DFT results

CsRbNbVN₄ (F4̄3m, no. 216) was studied in HSE06 hybrid DFT, where its computed band gap equals 1.83 eV.

A neutral C interstitial defect in Ti₃B₂ (P4/mbm, no. 127) (30-atom cell, B-rich) was studied in r2SCAN+rVV10, where its ΔEf equals -0.41 eV.

Within AK13, Rb₂BaCd₂S₄ (C2/m, no. 12) (remark: doubtful) is found to have a reciprocal of the direction-averaged inverse hole effective mass of 2.222 m_e.

A neutral Ti vacancy (next to 4 Ge and 6 Si) in Ti3TaGe2Si6 (C222) (48-atom cell) was studied in BEEF-vdW, where its density of states N(E) averaged over approximately EF ± 0.4 eV equals 0.317 states/eV per atom.

Y3Fe4Ga4 (I-43m) was studied in PET-OMat-S (machine-learned potential) (remark: without LO-TO splitting), where its highest Γ-point phonon frequency equals 337 cm^-1.

A (110) thin film of Ba₂AuSb (about 12 Å thick (on the ordered crystal's own axes)) was studied in sX-LDA, where its ionisation energy equals 3.19 eV.

SrCaYO₃ (C2/m, no. 12) was studied in MACE-MPA-0 (machine-learned potential), where its cell volume per atom equals 15.7 Å³/atom.

Within r2SCAN meta-GGA, Mn substituting for Cu in L12 AuCu3 (Pm-3m) (1 in 24) is found to have a unit-cell edge length a of 3.747 angstrom, a mean distance between the dopant and its 12 nearest neighbours of 2.675 angstrom and a relative variation of the volume per atom of 0.840 %.

Sc₄Pd₂AuGa (R3̄m, no. 166) was studied in r2SCAN+SOC, where its density of states N(E) averaged over approximately EF ± 0.2 eV equals 0.594 states/eV per atom.

indium monobismuthide (P4₂/mnm, no. 136) was studied in r2SCAN meta-GGA, where its unit-cell edge length a equals 8.256 angstrom, its lattice constant c equals 4.787 angstrom, its mass density equals 6.591 g/cm³, its avg. NN distance rNN equals 2.914 angstrom and its average bond length from Bi to its 4 closest atoms equals 2.933 angstrom.

The (100) face of Cs₂TcBr₄I₂ (I4/mmm, no. 139) (11.7 Å film) was studied in r2SCAN meta-GGA, where its density of states N(E) averaged over approximately EF ± 0.2 eV equals 1.576 states/eV per atom.

TaW₃S₅Se₃ (P1, no. 1) was studied in optB88-vdW, where its density of states N(E) averaged over approximately EF ± 0.4 eV equals 0.272 states/eV per atom.

Within HSE06 hybrid DFT, substitutional Cu on the Co site in Li₂CoGeS₄ (Pc, no. 7) (1 in 4) is found to have a computed width of the largest electronic gap close to EF of 1.721 eV, a computed ε(lowest unoccupied) − ε(highest occupied) of 1.234 eV, a total magnetic moment per cell of 10 μB and a largest local spin magnetic moment μ_spin of 2.584 μB.

Ir substituting for Co (next to 8 Co) in Co3Ga (Fm-3m) (1 in 24) was studied in PET-OMat-S (machine-learned potential), where its substitution energy E_sub equals 0.39 eV.

Within HSE06 hybrid DFT, a (101̄0) thin film of Au₅Al (about 13 Å thick ({11-20} on the underlying hexagonal axes), with Ag for the outermost Au) is found to have a computed band gap of 0.00 eV.

Within r2SCAN+D3(BJ)-ATM, a neutral native Cs interstitial in cesium hexachloroselenate(IV) (Fm3̄m, no. 225) (36-atom cell) is found to have a total magnetic moment per cell of 1 μB and a largest local spin magnetic moment μ_spin of 0.424 μB.